DFT results

| Compound | Symmetry | System | Theory | Remark | Result | measured |
|---|---|---|---|---|---|---|
| La3MgBi5 | P6_3/mcm, no. 193 | - | DFT (r2SCAN) | - | crystallographic density D_x 8.91 g/cc; cohesive energy 3.64 eV per atom; electronic density of states at the Fermi level N(E_F) 0.598 per eV per atom | - |
| CoGaAl | Pnma, no. 62 | - | DFT (r2SCAN) | - | B_0 115 GPa | - |
| GaGeAs2 | P-3m1, no. 164 | - | r2SCAN+rVV10 | - | B_0 46 GPa | - |
| spinel MgGa2O4 | Fd-3m | temperature: 300 | Boltzmann equation in r2SCAN | - | Tr(κ_L)/3 at 300 K from DFT (r2SCAN) and the Boltzmann transport equation 22.40 W/(m K); lowest directional κ_L at 300 K (r2SCAN, phonon BTE) 22.40 W/(m K); ratio of maximum to minimum directional lattice thermal conductivity at 300 K from the Boltzmann transport equation with the r2SCAN functional 1.00; average frequency-normalised phonon linewidth at 300 K (Boltzmann transport, r2SCAN) 1.43 %; off-diagonal share of the lattice thermal conductivity at 300 K from r2SCAN Boltzmann transport 3.59 % | thermal conductivity 16.26 W/(m K) (spinel, single crystal, 298 K) |
| Hf4B4BiS | P-6m2, no. 187 | - | DFT (r2SCAN) | - | crystallographic density D_x 11.93 g/cc; E_compound − E_competing phases 114 meV atom⁻¹; cohesive energy 6.47 eV per atom; electronic density of states at the Fermi level N(E_F) 0.22 per eV per atom | - |
| B2P2H7F3 | P1, no. 1 | - | hybrid DFT (HSE06) | - | calculated min. direct gap 6.94 eV | - |
| Ca2OBr2 | P2_1/c, no. 14 | - | DFT (r2SCAN) | - | B_0 41 GPa | - |
| (110) NaPtAlO4 surface | Imma, no. 74 | - | DFT (r2SCAN) | - | surface formation energy 1.4 J/m² | - |
| Ca5V3O13 | P6_3/m, no. 176 | - | hybrid DFT (HSE06) | - | calculated energy band gap 3.4 eV | - |
| RbTe2O6 | R-3m, no. 166 | - | DFT (r2SCAN) | - | clamped-ion permittivity ε_∞ computed with the r2SCAN functional 5.48 | - |
| Mo4TcSiB2 | I4/mcm | spin-orbit: if heavy | r2SCAN with the coupling to phonons | - | r2SCAN electronic specific heat coefficient γ, including any spin-orbit correction 27.04 mJ/(mol K²) | - |
| NiGeS | Pmn2_1, no. 31 | - | Boltzmann equation in r2SCAN+rVV10 | without scattering by electrons; metallic, and in good metals electrons carry most of the heat; the lattice part leaves out scattering by electrons, so may be too high | ratio of maximum to minimum directional lattice thermal conductivity at 300 K from the Boltzmann transport equation with the r2SCAN functional 1.12; lowest directional κ_L at 300 K (r2SCAN, phonon BTE) 21.43 W/(m K); Tr(κ_L)/3 at 300 K from DFT (r2SCAN) and the Boltzmann transport equation 22.52 W/(m K) | - |
| Mn3Al22C14 | P2/c, no. 13 | - | DFT (r2SCAN) | the magnetic order is undecided | maximum on-site magnetic moment 3.26 μ_B; spontaneous magnetization 0.22 T; absolute value of the spin polarization at E_F 37 %; ferromagnetic stabilization energy relative to the lowest competing magnetic order 0.0 meV per magnetic atom | - |
| K3Na2LiP18 | P1, no. 1 | temperature: 300 | Boltzmann equation in PET-MAD, on a structure that the potential relaxed and DFT didn't | - | direction-averaged lattice thermal conductivity at 300 K from the phonon BTE with a machine-learning interatomic potential 0.28 W/(m K); phonon thermal conductivity in the direction of highest conductivity at 300 K from Boltzmann transport calculations with an ML potential 0.31 W/(m K); Boltzmann-transport lattice thermal conductivity κ_l along the poorest-conducting direction at 300 K from a machine-learned force field 0.25 W/(m K); κ_ph anisotropy ratio (max/min, 300 K, MLFF + BTE) 1.27; average isotopically pure lattice thermal conductivity at 300 K (BTE, machine-learning potential) 0.28 W/(m K); mean frequency-normalised phonon linewidth at 300 K from MLIP-based Boltzmann transport 7.35 % | - |
| (11-2) HgBe3Te4 surface | C2, no. 5 | - | DFT (r2SCAN) | - | surface formation energy 0.3 J/m² | - |
| BaPd | Cmcm, no. 63 | - | DFT (r2SCAN) | - | crystallographic density D_x 6.61 g/cc; E_compound − E_competing phases 9 meV atom⁻¹; cohesive energy 3.65 eV per atom; electronic density of states at the Fermi level N(E_F) 0.14 per eV per atom | - |
| (111) half-Heusler HfIrSb surface | - | - | DFT (r2SCAN) | may be polar | surface formation energy 1.8 J/m² | - |
| B2P2O7F2 | R-3, no. 148 | gap: G0W0 | the Bethe-Salpeter equation (on r2SCAN's bands) | - | lowest singlet exciton binding energy from the Bethe–Salpeter equation 1.641 eV; splitting between the lowest singlet and the lowest bright exciton 347 meV; splitting between the lowest singlet and the first non-dark singlet 347 meV; singlet–triplet energy gap ΔE_ST 436.0 meV | - |
| MgHfIr2 | Fm-3m | - | DFT (r2SCAN) | - | ΔH_f -0.9 eV per atom | - |
| BaNdMgTaO6 | P21 | - | hybrid DFT (HSE06) | 4f levels left out | calculated min. direct gap 5.78 eV | - |
| (10-10) ZrRhIn surface | P-62m, no. 189 | - | DFT (r2SCAN) | - | surface formation energy 1.6 J/m² | - |
| MnTiGeO5 | Pnnm | (110) surface | r2SCAN+U | - | surface formation energy 0.7 J/m² | - |
| (110) Rb2BaHf4Ge3O16 surface | Cm, no. 8 | - | DFT (r2SCAN) | may be polar | surface formation energy 0.8 J/m² | - |
| TaIr3B4 | P63/m | - | DFT (r2SCAN) | - | elastic shear modulus 100 GPa; elastic modulus (E) 268 GPa | - |
| (10-11) TaC surface | P6_3/mmc, no. 194 | - | DFT (r2SCAN) | - | surface formation energy 2.6 J/m² | TaC (phase not stated): mean surface energy 1.29 J/m² (1373 K) |
| LiTlTe2 | I-42d | - | DFT (r2SCAN) | - | average volume per atom 34 A^3/atom | - |
| CaPb3Se3S | Pm-3m, no. 221 | - | r2SCAN+rVV10 | - | elastic shear modulus 31 GPa; elastic modulus (E) 79 GPa | - |
| La6Ga24Sb29 | P-3m1, no. 164 | gap: HSE06, wavelength: 365, period: 100, width: 30, height: 150 | Meep, on r2SCAN | - | extinction ratio of the wire grid at 365 nm 45.2 dB; transmission of the wire grid at 365 nm 60 % | - |
| (112) Ag2ZnIn7 surface | I4/mmm, no. 139 | - | DFT (r2SCAN) | - | surface formation energy 0.5 J/m² | - |
| TaW2TcS8 | Cmcm, no. 63 | - | r2SCAN with independent particles and HSE06's gap, where absorption reaches 1 per μm | by direct transitions alone, 0.89 eV above the indirect gap | threshold energy hν for an absorption coefficient of 1 per micron 1.92 eV | - |
| hexagonal Mn3Ge | P63/mmc | double counting: fixed, bands: r2scan, kelvin: 600 | r2SCAN+DMFT at 600 K with a fixed double counting | - | relative change in ρ at one-tenth of the assumed scattering rate 1 %; DMFT power factor in the paramagnetic state at 600 K 0.1 μW/(cm K²); κ_el (DMFT, PM phase, T = 600 K) 8.3 W/(m K) | - |
| Ba2ZrO3(TeO3) | Cm, no. 8 | - | r2SCAN with independent particles and HSE06's gap, where absorption reaches 1 per μm | by direct transitions alone, 0.30 eV above the indirect gap | threshold energy hν for an absorption coefficient of 1 per micron 3.33 eV | - |